Computed values

r2SCAN-D4//ωB97X-D3(BJ) run on metathesis reaction AlH2Cl + SiH4 → AlH3 + SiH3Cl in the gas phase (remark: not checked against measurements; the saddle lies below the separated products) finished: enthalpy of activation at 298 K (singlet pathway, from separated reactants) = 67.0 kJ/mol
ωB97M-V//ωB97X-D3(BJ) run on the gas-phase abstraction Cu(iPr-amd) + O → Cu(CH3CH(CH2)NC(CH3)NCH(CH3)CH3) + OH, iPr-amd: N,N'-diisopropylacetamidinate (remark: this method missed its lab check on activation energies; the saddle lies below the separated products) finished: ΔH‡ (298 K, triplet path, vs. separated reactants) = -184.2 kJ/mol
r2SCAN-D4//ωB97X-D3(BJ) run on metathesis reaction TaHCl4 + SiH4 → TaH2Cl3 + SiH3Cl in the gas phase (remark: not checked against measurements) finished: enthalpy of activation at 298 K (singlet pathway, from separated reactants) = 87.7 kJ/mol
ωB97M-V//ωB97X-D3(BJ) run on gas-phase reaction WF6 + HBr → WBrF5 + HF (remark: this method missed its lab check on activation energies; part of the path wasn't followed, so the barrier may be higher) finished: enthalpy of activation at 298 K (singlet pathway, from separated reactants) = 111.8 kJ/mol
PW6B95-D3(BJ)//ωB97X-D3(BJ) (ωB97X-V for some structures) run on gas-phase oxidative addition Ru(cymene) + HBr → RuH(cymene)Br, cymene: p-cymene (remark: the same calculation in ωB97M-V missed its lab check on activation energies; spin-contaminated) finished: enthalpy of activation at 298 K (singlet pathway, from separated reactants) = -21.7 kJ/mol
PBE0-D3(BJ)//ωB97X-D3(BJ) run on the gas-phase oxidative addition IrCp(CO) + HBr → IrHCpBr(CO) (remark: the same calculation in ωB97M-V missed its lab check on activation energies; strong spin-orbit coupling is left out) finished: ΔH‡ (298 K, triplet path, vs. separated reactants) = -37.4 kJ/mol
CCSD(T)//ωB97X-D3(BJ) run on metathesis reaction SiH2(CH3)2 + BH3 → SiH3CH3 + BH2CH3 in the gas phase (remark: not checked against measurements) finished: enthalpy of activation at 298 K (singlet pathway, from separated reactants) = 58.1 kJ/mol
r2SCAN-D4//ωB97X-D3(BJ) run on gas-phase insertion SiH(N(CH3)2)3 + SiF2 → CH3N(CH3)Si(N(CH3)2)(SiHF2)N(CH3)CH3 (remark: the same calculation in ωB97M-V missed its lab check on activation energies) finished: enthalpy of activation at 298 K (singlet pathway, from separated reactants) = 43.3 kJ/mol
ωB97M-V//ωB97X-D3(BJ) run on gas-phase Pt(acac)2 + NH2 -> Pt(CH3C(O)CHC(CH2)O)(acac) + NH3, acac: acetylacetonate (remark: this method missed its lab check on activation energies) finished: doublet TS enthalpy relative to isolated reactants (T = 298 K) = 26.9 kJ/mol
CCSD(T)//PBE0-D3(BJ) run on the gas-phase reaction IrI3 + NH3 → IrI2(NH2) + HI (remark: not checked against measurements; a ground state's spin is unsure; the program warned about an electronic state; the products need a change of spin; the barrier from the reactants' complex may be much higher) finished: one-step barrier height in enthalpy at 298 K with respect to the free reactants = 55.5 kJ/mol
PBE0-D3(BJ)//ωB97X-D3(BJ) run on the gas-phase oxygen transfer IrCp + N2O → IrOCp + N2 (remark: the same calculation in ωB97M-V missed its lab check on activation energies; strong spin-orbit coupling is left out) finished: ΔH‡ (298 K, triplet path, vs. separated reactants) = -117.1 kJ/mol
PW6B95-D3(BJ)//ωB97X-D3(BJ) run on metathesis reaction CoCl2 + Si2H6 → CoHCl + SiH3SiH2Cl in the gas phase (remark: not checked against measurements; the saddle lies below the separated products) finished: transition-state enthalpy relative to the free reactants at 298 K for the quartet pathway = 37.5 kJ/mol
PW6B95-D3(BJ)//ωB97X-D3(BJ) run on gas-phase reaction W(CH3O)Br4 + CH3OH → W(CH3O)2Br3 + HBr (remark: the same calculation in ωB97M-V missed its lab check on activation energies; strong spin-orbit coupling is left out) finished: doublet TS enthalpy relative to isolated reactants (T = 298 K) = -15.5 kJ/mol
r2SCAN-D4//ωB97X-D3(BJ) run on the gas-phase protolysis Hf(N(CH3)2)3Cp + CH3OH → Hf(N(CH3)2)2(CH3O)Cp + HN(CH3)2 (remark: the same calculation in ωB97M-V missed its lab check on activation energies; a lower saddle may exist) finished: enthalpy of activation at 298 K (singlet pathway, from separated reactants) = -27.7 kJ/mol
r2SCAN-D4//ωB97X-D3(BJ) run on gas-phase reaction MoH2Cp2 + SiCl(OSiH3)3 → MoHCp2Cl + SiH(OSiH3)3, second reactant: a molecular model of a chloride; surface modeled: silica (remark: not checked against measurements) finished: enthalpy of activation at 298 K (singlet pathway, from separated reactants) = 138.5 kJ/mol
r2SCAN-D4//ωB97X-D3(BJ) run on gas-phase ligand exchange MoO2I2 + HN(CH3)2 → MoO2(N(CH3)2)I + HI (remark: the same calculation in ωB97M-V missed its lab check on activation energies) finished: enthalpy of activation at 298 K (singlet pathway, from separated reactants) = 12.8 kJ/mol